First-principles data

## α-cristobalite SiO2(101) with a single-silanol surface concentration of 4.9 × 10¹⁴ cm⁻², reaction In-O-H* + TiCl4 → In-O-TiCl3* + HCl (next cycle's ligand exchange; following O-H* + InMe3 → O-InMe2* + CH4 and then O-InMe2* + H2O → O-InMe(OH)* + CH4 and then O-InMe(OH)* + H2O → O-In(OH)2* + CH4; the grafted In is bonded to one O and one OH of the surface), cell area 1.63 nm²
transition-state theory on r²SCAN+rVV10 results
remark: this method missed its lab check on barriers; a lower path may exist; other bonds change too; the starting surface has a lower form
log10 of the rate constant (s⁻¹) for reaction from the adsorbed state at 100 °C: 0.3
log10 of the rate constant (s⁻¹) for reaction from the adsorbed state at 200 °C: 3.0
log10 of the rate constant (s⁻¹) for reaction from the adsorbed state at 300 °C: 4.8
log10 of the rate constant (s⁻¹) for reaction from the adsorbed state at 400 °C: 6.0